Task: estimate the r²SCAN+U+rVV10 result for CdI2-type titanium(II) chloride (remark: it relaxed far from the starting structure).
Answer: ΔEf -1.9 eV/atom
Experimentally, TiCl2 (P-3m1) has a formation enthalpy of -513.8 kJ/mol (298 K).